{"compound": "hydroxylated α-cristobalite SiO2(101) (single silanols, 4.9 OH/nm²)", "system": "band of the bend of OH bonded to Hf and Si (the higher in wavenumber of 2 such; one mode per cell) at the reacting site after the step Hf-O-H* + InMe3 → Hf-O-InMe2* + CH4 (earlier: HfCl4 binds at O-H and loses Cl as HCl, then H2O replaces the grafted group's Cl with OH, releasing HCl (three times)), 1.6 nm² surface cell", "method": "rev-vdW-DF2", "remark": "such values missed their lab check in r2SCAN+rVV10; the product may have lower forms", "harmonic wavenumber [cm-1]": 950}